Mg2Sc3Ni3 (P63/mcm), neutral Sc-on-Mg antisite, 32-atom cell by HSEsol => electronic DOS in a window of about ±0.4 eV centered on the Fermi energy 0.635 states/eV per atom
Ta6PtSn (Pm-3), neutral Pt vacancy, 32-atom cell by r²SCAN => electronic DOS in a window of about ±0.4 eV centered on the Fermi energy 1.020 states/eV per atom
LiCl (F-43m), lead on the lithium site (Pb_Li), on 1 of 27 sublattice sites by r²SCAN => net spin magnetisation per cell 1 μB, maximum local spin moment 0.328 μB
NbMo5 (C2/m) by GGA-PBEsol => bulk modulus B0 265 GPa
Ba2SrTi3O9 (Cmm2), neutral oxygen monovacancy (V_O) (site 4 of 4), simulation box of 30 atoms by PBEsol+U => net spin magnetisation per cell 2 μB, maximum local spin moment 0.426 μB
Rb2ReBr6 (Fm-3m) by LDA (remark: not the ground state) => maximum local spin moment 2.047 μB
Hf2TiV2S10 (P-3m1) by HSEsol => maximum local spin moment 1.208 μB
La4SOSe4 (Amm2) by SevenNet-l3i5+D3(BJ) (machine-learned potential) => Debye temperature derived from elastic moduli 241.8 K
Sr2PdZn5 (P2_1/m) by optPBE-vdW => electronic DOS in a window of about ±0.4 eV centered on the Fermi energy 0.477 states/eV per atom
delta-TiH2(111) surface (Fm-3m), 15.2 Å thick film by GGA-PBEsol (remark: doubtful: the average over energy may be far from the value at the Fermi level itself, and can even change the other way) => electronic DOS in a window of about ±0.2 eV centered on the Fermi energy 0.672 states/eV per atom
Ni3Cu2Ga(010) surface (Cmmm), 10.9 Å thick film by r²SCAN => surface energy σ 2.22 J m⁻²
Ba4Ag2N, (010) film, about 12 Å thick (on the ordered crystal's own axes), with Pb for the outermost Ba by GGA-PBEsol => work function Φ 2.92 eV
Hf2Pt3S7Se3, neutral platinum-on-hafnium antisite (Pt_Hf) (next to 1 S and 5 Se) in a sheet, simulation box of 30 atoms by r²SCAN (remark: doubtful) => VBM depth below vacuum 5.88 eV
wolframite-type GaTaO4 (P2/c), (010) surface, 11.2 Å film by GGA-PBEsol => VBM depth below vacuum 7.55 eV
Zr2TiRh3(001) surface (Immm), 21.9 Å thick film by HSE => electronic DOS in a window of about ±0.2 eV centered on the Fermi energy 0.357 states/eV per atom
CsNaTiO3 (Cmcm), bromine on the oxygen site (Br_O) (6-fold site), on 1 of 24 sublattice sites by GGA-PBEsol => net spin magnetisation per cell 1 μB, maximum local spin moment 0.487 μB
V2Ru4GaSi (P42/mmc) by r²SCAN => heat of formation -0.54 eV/atom
Ba2MgF6 (P-3m1), oxygen on the fluorine site (O_F), on 1 of 18 sublattice sites by TASK => net spin magnetisation per cell 0.998 μB, maximum local spin moment 0.778 μB
BaSi2 (P6/mmm) by HSE => electronic DOS in a window of about ±0.4 eV centered on the Fermi energy 0.468 states/eV per atom
TiV5 (P2/m) by GGA-PBEsol => volume per atom 13.5 Å³ per atom
Sr4S3 (R-3m) by r²SCAN => heat of formation -2.09 eV/atom
2H-Ag(10-11) surface, 10.9 Å thick film by GGA-PBEsol => electronic DOS in a window of about ±0.2 eV centered on the Fermi energy 0.297 states/eV per atom
NpAsTe(100) surface (P4/nmm), 4.1 Å thick film by r²SCAN => work function Φ 5.33 eV
SbSe2, neutral Sb vacancy in a sheet, 48-atom cell by r²SCAN => thickness t measured between outermost atomic centres 3.309 Å, average outward displacement of the defect's nearest neighbors 0.041 Å, largest atomic shift in the host crystal 0.171 Å
La6SbAs5 (C2/m) by GGA-PBEsol => electronic DOS in a window of about ±0.4 eV centered on the Fermi energy 0.209 states/eV per atom
ordered In0.5Al0.5P0.25Sb0.5As0.25 (Cmm2) by GGA-PBEsol => polycrystalline longitudinal sound velocity 4.481 km s⁻¹, shear sound speed (polycrystalline) 2.449 km s⁻¹, Debye temperature derived from elastic moduli 268.7 K
Zr2Si (I4/mcm), Cd substituting for Si, 12.5% Cd by GGA-PBEsol => electronic DOS in a window of about ±0.4 eV centered on the Fermi energy 0.718 states/eV per atom
TiPdSi (P-62m) by r²SCAN => heat of formation -0.84 eV/atom
CaNbB4, (11-20) slab, approximately 8 Å thick by TASK => electronic DOS in a window of about ±0.2 eV centered on the Fermi energy 0.317 states/eV per atom
cuprite (Cu2O), (311)-oriented surface, 3.8 Å thick film by GGA-PBEsol => electron affinity (EA) 4.52 eV; vs observed: Cu2O (Pn-3m): electron affinity 3.1 eV (approximate value)
Ni2AuIn4, (10-11) film, about 7 Å thick (on the ordered crystal's own axes), with Bi for the outermost In by GGA-PBEsol => electronic DOS in a window of about ±0.2 eV centered on the Fermi energy 0.583 states/eV per atom
CaPd2Ag4 (I4/mmm), neutral palladium-on-silver antisite (Pd_Ag), 28-atom supercell, elemental reference states by MACE-MPA-0 (machine-learned potential) => energy of formation -0.26 eV